First-principles data

compound, symmetry, case, method, remark, result
low quartz (silicon(IV) oxide), -, "fluorine–hafnium defect pair (F_i–Hf_Si), most stable configuration of each charge state", HSE06 hybrid DFT, not checked against measurements, "lowest principal value of the elastic dipole (positive if it expands the crystal) (charge -1, Fermi level at the valence band top) 4.2 eV; middle principal value of the elastic dipole (positive if it expands the crystal) (charge -1, Fermi level at the valence band top) 7.4 eV; highest principal value of the elastic dipole (positive if it expands the crystal) (charge -1, Fermi level at the valence band top) 16.9 eV"
SiH2I2* → SiH2I* + I* on the Si-terminated tetragonal MoSi2(112) surface with 4.0 PF3/nm² preadsorbed, -, A = 1.24 nm², optB88-vdW//rev-vdW-DF2, "the same calculation in rev-vdW-DF2 missed its lab check on clean surfaces' barriers; the surface itself rearranges; the layer rearranges into a lower form than its reference; an adsorbed state may be short-lived; the layer has a lower arrangement that the search missed; counts from the reactant's rearranged layer; the top may be too high, as its layer is in a higher form than the reactant's; the search may have missed a lower arrangement of the layer; only an estimate, as no saddle converged", activation barrier from the adsorbed reactant 0.48 eV
SiO2-on-Si3N4 structure, -, "N dangling bond (backed by two Si) with Se in place of the N (charge 0; 5.6 Å into the amorphous Si3N4 from the interface; nearest its centre are Se at 0.0 Å, Si at 2.2 Å and Si at 2.2 Å) in a stack", PBEsol on HSE06 geometries, atoms' shifts narrowly missed their lab check; one small model of the interface, "initial-state N 1s binding-energy shift caused by the defect (mean over 3 atoms 3.2 Å from the defect's centre, the 3rd highest in value of 3 sorts there) 0.01 eV; initial-state N 1s binding-energy shift caused by the defect (one atom 3.2 Å from the defect's centre, the 2nd highest in value of 3 sorts there) 0.14 eV; initial-state N 1s binding-energy shift caused by the defect (one atom 3.2 Å from the defect's centre, the highest in value of 3 sorts there) 0.26 eV; initial-state Si 2p binding-energy shift caused by the defect (one atom 3.4 Å from the defect's centre) 0.10 eV; initial-state Si 2p binding-energy shift caused by the defect (one atom 3.5 Å from the defect's centre) -0.12 eV; initial-state N 1s binding-energy shift caused by the defect (one atom 3.5 Å from the defect's centre) 0.05 eV"
monoclinic ZrO2, P21/c, "F on O's site next to Si on Zr's site, charge 0, spin 1/2, on the O site with 4 Zr at a mean 2.21 Å, about C1 symmetry, nucleus: Zr with 7 O at 2.05 to 2.28 Å, 3.43 Å from the atom with the most spin", HSE06 hybrid DFT, this charge is never the stable one; the isotropic part is numerically unsure by about 3 MHz; the isotropic part lacks core polarization, principal ⁹¹Zr hyperfine value (smallest in size) -6.38 MHz; principal ⁹¹Zr hyperfine value (middle in size) -6.92 MHz; principal ⁹¹Zr hyperfine value (largest in size) -10.2 MHz
diffusion of the Si self-interstitial along the Σ11 (113)[1-10] symmetric tilt grain boundary in fluorite CoSi2, -, -, r2SCAN meta-GGA, "not checked against measurements; may depend on the cell's width; the defect's lowest form includes an antisite, and might come apart", "migration barrier in the easiest direction minus the bulk's, plus the segregation energy -1.56 eV"
nickel monosilicide, Pnma, "niobium dopant on a nickel site (Nb_Ni), rich limits from the elemental reference phases or the onset of spontaneous vacancy formation, neglecting secondary compound phases", RPBE on r²SCAN geometries, not checked against measurements, "solution energy (Ni-rich, Nb from bulk Nb) 1.65 eV; solution energy (Si-rich, Nb from bulk Nb) 0.73 eV"
hydroxylated α-Al2O3(0001) surface with 15.3 bridging OH groups per nm², -, "band of the Mo-Cl stretch of Cl bonded to Mo (mixed with the skeletal bend at Mo bonded to three Cl and two O; the higher in wavenumber of 2 such; 2 modes per cell) at the reacting site after the step O-MoCl4* + H2O → O-MoCl3(OH)* + HCl (earlier: MoCl5 binds at O-H and loses Cl as HCl), simulation cell of 1.4 nm²", r²SCAN+rVV10, "not checked against measurements; the product may have lower forms; less sure, as it couples to atoms that were held", "infrared intensity (per cell, field normal to the surface) 2.7 km/mol"
F-43m GaSb with [Mg_Ga] = 1.1×10²¹ cm⁻³ (6.25% of Ga sites), -, "periodically repeated neutral impurity, at the pure host's r2SCAN+rVV10 lattice constants, SOC not included", TASK on r²SCAN geometries, not checked against measurements, "band velocity relative to the undoped band's (corrected for the array's band folding, at the Fermi surface) 0.94; spectral weight kept by the unfolded band (at the Fermi surface) 90 %; share of the band on Mg (at the Fermi surface) 0.7 %; share of the band on the replaced atom before doping (at the Fermi surface) 1.5 %"